First-principles data

r2SCAN run on orthorhombic Nb3GaSi(201) slab (Cmmm) finished: vacuum work function = 4.38 eV
PBEsol run on orthorhombic dititanium nitride (Ti2N) (Cmcm), (023) surface plane finished: vacuum work function = 3.69 eV
r2SCAN run on Co14Pd (P42/mnm), (101) surface finished: vacuum work function = 4.41 eV
r2SCAN run on trigonal Y3PtAg2(10-11) slab (P-3m1) finished: vacuum work function = 2.98 eV
r2SCAN run on LuCu2Ga (P63/mmc), (10-12) surface finished: vacuum work function = 3.80 eV
r2SCAN run on TaPt4 (I4/m), (110) surface finished: vacuum work function = 4.98 eV
r2SCAN run on orthorhombic Th2Al3Si4(010) slab (Cmce) finished: vacuum work function = 4.14 eV
r2SCAN run on orthorhombic Mo3NiB3(130) slab (Cmcm), spin-restricted finished: vacuum work function = 4.85 eV
r2SCAN run on triclinic Mn4Rh3Ga2(001) slab (P-1) finished: vacuum work function = 4.17 eV
r2SCAN run on LaSc2Si4 (Immm), (100) surface finished: vacuum work function = 3.73 eV
r2SCAN run on trigonal Ce3Bi2S(10-12) slab (P-3m1) finished: vacuum work function = 3.21 eV
r2SCAN run on Ni5Cu6 (C2/m), (51-1) surface finished: vacuum work function = 4.91 eV
r2SCAN run on Pt2Tl3 (R-3c), (11-20) surface finished: vacuum work function = 3.90 eV
r2SCAN run on orthorhombic SmNiSi3(111) slab (Cmmm), spin-restricted finished: vacuum work function = 3.80 eV
r2SCAN run on orthorhombic nickel monogermanide(101) slab (Pnma), spin-restricted finished: vacuum work function = 4.94 eV
r2SCAN run on monoclinic La5RuTe4(31-2) slab (C2/m) finished: vacuum work function = 2.96 eV